## WS2, recoiling S atom, 2H polytype, bonded to 3 W, 150-atom cell at 0 K, at r2SCAN+rVV10's lattice, kicked along [-1 0.24 0.76 0.03], 38° from pointing at a bonded neighbour, on a line that passes 0.9 Å from the S atom 3.0 Å ahead
r²SCAN molecular dynamics results
remark: not checked against measurements; from the kinematics of one head-on collision with a free atom
minimum incident Xe ion energy to transfer the threshold displacement energy (any surviving defect): 31.2 eV
minimum electron kinetic energy to reach the recoil threshold for any residual lattice damage: 234 keV